First-principles data

Crystal	Space group	System	Functional	Remark	Result
NiCu$_5$	C2/m	-	LDA	-	density of states within about 0.2 eV of the Fermi level 0.401 states/eV per atom
BaTaTe$_3$	P6$_3$/mmc	at 3 GPa	PBEsol	-	density of states within about 0.2 eV of the Fermi level 0.428 states/eV per atom
PdNiAu$_2$Sn$_4$	P$\bar{3}$m1	-1.2% isotropic strain within the (0001) plane	PBE	-	density of states within about 0.2 eV of the Fermi level 0.370 states/eV per atom
Nb$_4$MoN$_5$	R$\bar{3}$m	-	r²SCAN	doubtful	density of states within about 0.2 eV of the Fermi level 0.493 states/eV per atom
MnPtNi$_6$	Pmm2	-	revPBE	-	density of states within about 0.2 eV of the Fermi level 1.330 states/eV per atom; spin polarisation near the Fermi level -60.56 %; largest spin moment on one atom 3.300 μB
TaAl	Pm$\bar{3}$m	-	r²SCAN	-	density of states within about 0.2 eV of the Fermi level 0.905 states/eV per atom; mean Fermi velocity 4.653 10⁵ m/s; energy relative to the CuPt type structure 153.6 meV/atom
TiVN$_2$	P$\bar{6}$m2	at 4 GPa	r²SCAN+rVV10	-	density of states within about 0.2 eV of the Fermi level 0.508 states/eV per atom; mean Fermi velocity 2.947 10⁵ m/s
Fe$_3$Pt$_2$Mn	P4/mmm	-	WC	-	density of states within about 0.2 eV of the Fermi level 0.673 states/eV per atom; spin polarisation near the Fermi level 29.87 %; largest spin moment on one atom 3.037 μB